Calculated properties

| Compound | Space group | Case | Theory | Remark | Result |
|---|---|---|---|---|---|
| diamond cubic Si | Fd-3m | Au on Si's site next to Bi on Si's site, in its lowest form at each charge | r2SCAN | - | lowest principal value of the elastic dipole (positive if it expands the crystal) (charge -1, Fermi level at the valence band top) 6.4 eV; middle principal value of the elastic dipole (positive if it expands the crystal) (charge -1, Fermi level at the valence band top) 12.7 eV; highest principal value of the elastic dipole (positive if it expands the crystal) (charge -1, Fermi level at the valence band top) 15.2 eV |
| an N dangling bond (backed by two Si) near the interface of Si3N4 on the polar faces of GaN | - | 4.6 Å into the amorphous Si3N4 from interface 2, the N face, (000-1), of GaN against Si3N4 | HISS | one site in one model; the same calculation in HSE06 missed its lab check | transition level above valence band of GaN (0/-1) 1.74 eV |
| gas-phase reaction Hf(CH3)2Cp2 + Si(NH2)4 → Hf(CH3)2(NH2)Cp + Si(NH2)3(cyclo[CHCHCHCHCH]) | - | second reactant: a molecular model of an amino group; surface modeled: silicon nitride | ωB97X-D3(BJ) | - | Hf-N distance (new bond in the first product) 2.04 Å; Hf-N Mayer bond order (new bond in the first product) 1.13; Hirshfeld charge on the Hf in the first product 0.65 e; Si-C distance (new bond in the second product) 1.91 Å; Si-C Mayer bond order (new bond in the second product) 0.92; Hirshfeld charge on the Si in the second product 0.45 e |
| orthorhombic HfO2 (hafnium oxide) | Pca2_1, no. 29 | N_{O}–Si_{Hf}, charge -1, at a 4-fold site of O, C1 symmetry, local vibrational mode: the highest of 3 | r2SCAN | the structure may be metastable in r2SCAN | share of the mode's kinetic energy (on an O 1.68 Å from the defect's Si) 0.54; share of the mode's kinetic energy (on the defect's N) 0.33; share of the mode's kinetic energy (on the defect's Si) 0.08 |
| SiBr3N(CH3)2 surface species on C54-TiSi2(131) with Si and Ti in the outermost layer (axis lengths a < b < c) | - | - | r2SCAN+rVV10//rev-vdW-DF2 | the same calculation in rev-vdW-DF2 missed its lab check on binding energies; some starts fell apart, so it may be short-lived | harmonic free energy of adsorption at 10 Pa (200 °C) 0.01 eV; harmonic free energy of adsorption at 10 Pa (300 °C) 0.29 eV; harmonic free energy of adsorption at 10 Pa (400 °C) 0.57 eV |
| HfSiO4 | I41/amd | interstitial Pd, in the lowest form on its migration path | r2SCAN | not checked against measurements | lowest principal value of the elastic dipole (positive if it expands the crystal) (charge 0) 13.0 eV; middle principal value of the elastic dipole (positive if it expands the crystal) (charge 0) 14.5 eV; highest principal value of the elastic dipole (positive if it expands the crystal) (charge 0) 18.2 eV |
| amorphous indium-zinc oxide (1:2 In:Zn) | - | Zn atom (bonded to 4 O at 1.90 to 2.11 Å), defect-free, melt-quenched sample 7 | LAK on r2SCAN geometries | such values missed their lab check; a learned potential made the glass | quadrupole coupling C_Q of ⁶⁷Zn 27.5 MHz |
| clean Si(001)-2x1, As top layer | - | reaction Ga (adatom) + As (top layer) → Ga (top layer) + As (adatom) (an adatom's exchange into the top layer), cell cross-section 2.36 nm² parallel to the surface | RPBE//r2SCAN+rVV10 | not checked against measurements | reaction energy 0.34 eV |
| wet-etch step cleaving the Si-H bond of Si(GeH3)3-H (SiGe cluster model) with HF2⁻ and NH4⁺ in water | - | associative reaction path, 1 M etchant as a preformed complex, 3 added explicit waters | ωB97M-V/C-PCM//B3LYP-D4 | this method missed its lab check; the change with temperature is unreliable | log10 of the Eyring rate per bond in s⁻¹ (80 °C, 1 mol/L of preassociated etchant) -2.6 |
| α-quartz germanium dioxide | P3_121, no. 152 | Zr diffusing interstitially, path: the lowest for long-range travel along one line, charge +4 | HSE06 | a rival form or path lies close; not checked against measurements | migration volume (positive if pressure raises the barrier) 8.3 Å³; slope of the migration barrier with tensile biaxial strain in the (001) plane -74 meV/%; slope of the migration barrier with tensile strain under uniaxial stress along [100] (minimum over orientations) -51 meV/%; slope of the migration barrier with tensile strain under uniaxial stress along [100] (maximum over orientations) -1 meV/% |
| the aqueous conversion of [Ge(C9H6NO)(OH)3] (trigonal bipyramidal, singlet, ligand bound by 1 phenolic O and 1 ring N) to [Ge(C9H6NO)(OH)3(H2O)] (octahedral, singlet, ligand bound by 1 phenolic O and 1 ring N) | - | balanced by liquid water; ligand, in any protonation state: 8-hydroxyquinolinate | r2SCAN-D4/SMD//B3LYP-D4 with no outer waters | not checked against measurements | standard Gibbs energy change at 25 °C 13.7 kJ/mol |
| NH3 adsorbed on CH2CHCH2-precovered Ru(0001) with 2.9 CH2CHCH2 per nm² | - | 1.02 nm² of surface per periodic cell | r2SCAN+rVV10//rev-vdW-DF2 | the same calculation in rev-vdW-DF2 missed its lab check on clean surfaces | adsorption energy (negative if bound) -0.79 eV; change in adsorption energy from the clean surface (positive if weaker) 0.51 eV |
| beta-Ga2O3 | C2/m | Au on Ga's site, octahedral Ga site, neutral, 1e20 defects/cm³ | r2SCAN + T-matrix and Boltzmann transport | this method missed its lab check | mean phonon-defect scattering rate from the mass change alone (1.5 THz) 2.2 ns⁻¹; mean phonon-defect scattering rate from the mass change alone (2 THz) 13 ns⁻¹; mean phonon-defect scattering rate from the mass change alone (3 THz) 95 ns⁻¹; mean phonon-defect scattering rate from the mass change alone (4 THz) 53 ns⁻¹; mean phonon-defect scattering rate from the mass change alone (6 THz) 28 ns⁻¹ |
| interstitial K in amorphous HfSiO4 | - | charge state q = +1, electron chemical potential at midgap, average over the cells' most stable sites | HSE06 on r2SCAN geometries | not checked against measurements; a learned potential made the glass; the glass settled further in some cells | solution energy (against a free K atom) -3.85 eV |
| β-Si3N4(0001) with 6.0 NH2/nm² and 6.0 NH/nm² | - | band of the torsion of CH3 bonded to C (one mode per cell) at the reacting site after the step N-H* + Mo(NtBu)2(NMe2)2 → N-Mo(NtBu)2(NMe2)* + HNMe2, cell covering 1.5 square nanometres | PBEsol | such values missed their lab check in r2SCAN+rVV10; the product may have lower forms | harmonic wavenumber 271 cm-1 |
| theta-Al2O3 | C2/m | Zr migration by the interstitial mechanism, path: the lowest for long-range travel along one line, charge +2 | PBEsol | a rival form or path lies close; not checked against measurements | lowest principal value of the saddle's elastic dipole less the ground state's orientation average (positive if it expands the crystal) -11.7 eV; middle principal value of the saddle's elastic dipole less the ground state's orientation average (positive if it expands the crystal) -4.2 eV; highest principal value of the saddle's elastic dipole less the ground state's orientation average (positive if it expands the crystal) 12.0 eV |